DFT results

PBEsol predicts that LaCO [C2/m] has a shortest distance between two atoms of 1.261 Å.

r2SCAN gives Mn_Al (13-fold site) in Fe3Al2Si3 [P-1] (1 in 8) (remark: doubtful) a lattice constant a of 4.585 Å, a lattice constant b of 6.257 Å, a lattice constant c of 7.383 Å, a mean distance from the doped site to its 13 nearest neighbours of 2.669 Å and a change in volume per atom of 0.299 %.

PET-MAD-S 1.6 (machine-learned potential) gives Pd2Al [I4/mmm] a formation energy of -0.80 eV/atom.

HSE06 predicts that YNiGe2 [Cmcm] has a calculated band gap of 0.00 eV.